DFT results

According to harmonic transition-state theory on rev-vdW-DF2, the reaction H$_2$O$_2$* → 2 OH* on Ir(111) precovered with 1.9 (EtCp) per nm² (cell cross-section 1.61 nm^2) (remark: this method missed its lab check on clean surfaces' barriers) has a log10 of the forward rate coefficient in s⁻¹ at 200 °C of 12.7, a log10 of the forward rate coefficient in s⁻¹ at 300 °C of 12.7, a log10 of the forward rate coefficient in s⁻¹ at 400 °C of 12.8 and a 300 °C reverse rate constant per site at unit coverages, log10(k/s⁻¹) of -9.0. According to PBEsol ΔSCF on HSE06 geometries, an O atom (bonded to 4 Hf at 2.06 to 2.65 Å; 2.5 Å from the defect's centre; 5.2 Å into the amorphous HfO2 from the interface) at interstitial H (charge +1; 4.0 Å into the amorphous HfO2 from the interface) in a stack of amorphous HfO$_2$/amorphous SiO$_2$ heterostructure (remark: atoms' shifts narrowly missed their lab check; one small model of the interface; includes a wider rearrangement of the stack) has a core-level shift (CLS) of O 1s from its mean binding energy inside the pristine (defect-free) amorphous HfO$_2$ of -0.23 eV, an initial-state term of the O 1s XPS chemical shift, measured from the mean peak position within the amorphous HfO$_2$ layer of the model without the defect of -0.04 eV and a core-hole screening part of the oxygen 1s XPS peak shift from the mean position inside the defect-free amorphous HfO$_2$ layer of -0.19 eV. At the RPBE on r2SCAN geometries level, Ga solute in tungsten semicarbide (W$_2$C) (space group P$\bar{3}$1m) (rich limits from the elemental reference phases or the onset of spontaneous vacancy formation, neglecting secondary compound phases) (remark: the same calculation in r2SCAN missed its lab check) shows an activation energy for W-vacancy-mediated diffusion at equilibrium under W-rich conditions, referenced to the most stable site of 3.78 eV and an equilibrium activation energy for diffusion by the W vacancy mechanism, relative to its most stable site (C-rich limit) of 3.73 eV. According to HISS, an N vacancy with added H near the interface of Si$_3$N$_4$ on the polar faces of GaN (Ga-face GaN(0001)/Si$_3$N$_4$, interface no. 1, 1.4 Å on the GaN side) (remark: one site in one model; a metastable level in HSE06; the glass itself may hold the carrier; the passivant doesn't stay bonded at the defect; its depth differs with its charge; the same calculation in HSE06 missed its lab check) has an E(+4/+3) − E$_V$, with E$_V$ of GaN of 0.64 eV and an E(+3/+2) − E$_V$, with E$_V$ of GaN of 0.42 eV.